When ScHf2Si2 (100) [P4/mbm] (slab thickness = 14.0 Å) is calculated with HSE06 (remark: doubtful: it includes the strain energy of another functional's geometry), the γ_surf is 2.19 J m⁻².
When the (001) surface of HoAu2 [I4/mmm] (4.5 Å film) is calculated with PBEsol+SOC, the γ_surf is 1.20 J m⁻².
We ran PET-OMat-S (machine-learned potential) on the (100) surface of NaPrTiO4 [P4/nmm] (7.4 Å film) and found that its γ_surf is 0.80 J m⁻².
We ran r2SCAN+SOC on the (100) surface of La3Cu [Pnma] (10.5 Å film) (remark: doubtful: it includes the strain energy of another functional's geometry) and found that its γ_surf is 0.87 J m⁻².
We ran HSEsol+SOC on the (010) surface of La3GaSi [P21/m] (7.3 Å film) (remark: doubtful: it includes the strain energy of another functional's geometry) and found that its γ_surf is 1.09 J m⁻².
When Ca3Zn2Ge4 (110) [C2/m] (slab thickness = 11.7 Å) is calculated with HSEsol (remark: doubtful: it includes the strain energy of another functional's geometry), the γ_surf is 0.85 J m⁻².
When the (110) surface of AgCu4Zn5 [P4/mmm] (8.1 Å film) is calculated with HSE06 (remark: doubtful: it includes the strain energy of another functional's geometry), the γ_surf is 1.16 J m⁻².
We ran r2SCAN on CaZn2Al2 (110) [P4/nmm] (slab thickness = 4.1 Å) and found that its γ_surf is 1.04 J m⁻².
When the (10-10) surface of Ra2SrPo3 [P-3m1] (4.4 Å film) is calculated with HSE06 (remark: doubtful: it includes the strain energy of another functional's geometry), the γ_surf is 0.58 J m⁻².
We ran WC on Heusler MgPd2Sb (110) (slab thickness = 11.4 Å) (remark: doubtful: it includes the strain energy of another functional's geometry) and found that its γ_surf is 0.85 J m⁻².
We ran HSE06 on WMn2Ga (110) [Fm-3m] (slab thickness = 4.1 Å) (remark: doubtful: it includes the strain energy of another functional's geometry) and found that its γ_surf is 0.88 J m⁻².
We ran PBEsol on Sc3FeC4 (010) [Immm] (slab thickness = 10.8 Å) and found that its γ_surf is 2.62 J m⁻².
When In2GaPSb2 (100) [I-4m2] (slab thickness = 4.4 Å) is calculated with LDA (remark: doubtful: it includes the strain energy of another functional's geometry), the γ_surf is 0.54 J m⁻².
We ran r2SCAN+rVV10 on NaMg2AlS4 (100) [I-42m] (slab thickness = 15.0 Å) and found that its γ_surf is 0.91 J m⁻².
We ran HSE06 on Rb3CrH6 (110) [Fm-3m] (slab thickness = 12.3 Å) and found that its γ_surf is 0.31 J m⁻².
When CsTlF2 (001) [C2/m] (slab thickness = 10.8 Å) is calculated with MACE-MPA-0 (machine-learned potential), the γ_surf is 0.18 J m⁻².